{"formula": "Ta2BP (11-20)", "sg": "P63/mmc", "case": "film thickness 6.6 Å", "xc": "PBEsol", "surface energy per unit area [J m⁻²]": 3.39}
{"formula": "Cd3Zn5O8", "sg": "Pm", "xc": "r2SCAN", "cell volume per atom [Å³/atom]": 13.5}
{"formula": "CdIn2O4", "sg": "I41/amd", "case": "Sr_Cd center, site fraction 1/4", "xc": "PBEsol", "substitutional energy [eV]": -3.51}
{"formula": "Ti2VO6", "sg": "Pnnm", "case": "(100) surface, 9.3 Å film", "xc": "HSE06", "remark": "doubtful: the run may have ended in a false, metastable or unconverged electronic or spin state", "EA [eV]": 4.38}
{"formula": "Ti3Ta2C4", "sg": "C2/m", "xc": "r2SCAN", "E_f [eV per atom]": -0.94}
{"formula": "HfZr3Ti2S4Se8", "sg": "P1", "xc": "rVV10", "remark": "doubtful: the gap is so narrow that the bands may be crossed or inverted", "calculated Eg [eV]": 0.13}
{"formula": "Ni2SnSb", "sg": "Pmmn", "xc": "PBEsol", "mean density of states in a window of roughly ±0.2 eV centred on EF [states/eV per atom]": 0.513, "G_Hill [GPa]": 58.87, "modulus of elasticity (Hill average) [GPa]": 153.7, "polycrystalline Poisson's ratio ν (Hill average)": 0.306, "longitudinal sound speed in the polycrystalline material [km s⁻¹]": 4.867, "transverse acoustic velocity vT in polycrystalline form [km s⁻¹]": 2.575}
{"formula": "CsNa2Li3Bi2", "sg": "P3m1", "xc": "LDA", "E_f [eV per atom]": -0.47}
{"formula": "Li3Al2GaO6", "sg": "C2/m", "xc": "r2SCAN", "hole effective mass (harmonic mean over directions) [m₀]": 1.353}
{"formula": "NpOSe", "sg": "P4/nmm", "xc": "r2SCAN+SOC", "maximum spin magnetic moment on a single atom [Bohr magnetons]": 3.017, "magnitude of the largest atomic orbital magnetic moment [Bohr magnetons]": 2.445}
{"formula": "Ir2B3", "sg": "P63/mmc", "xc": "vdW-DF2", "remark": "doubtful: it includes the strain energy of another functional's geometry", "E_f [eV per atom]": 0.05}
{"formula": "CoAgCu", "sg": "C2/m", "case": "neutral Cu_Co center, 36-site supercell", "xc": "HISS", "mean density of states in a window of roughly ±0.4 eV centred on EF [states/eV per atom]": 0.212, "degree of spin polarisation around EF [%]": -11.64, "total magnetization of the cell [Bohr magnetons]": 21.43, "maximum spin magnetic moment on a single atom [Bohr magnetons]": 2.001}